DFT results

| Crystal | Space group | System | Theory | Volume [Å³/atom] |
|---|---|---|---|---|
| Sc6Si | P63/mmc | - | DFT (r2SCAN) | 23.3 |
| Mn2Al | I4/mmm | - | DFT (r2SCAN) | 13.5 |
| triclinic MoNaO6Si2 | P-1, #2 | - | DFT (r2SCAN) | 11.0 |
| rhombohedral Mn4Si3 | R-3, #148 | no spin | DFT (r2SCAN) | 10.6 |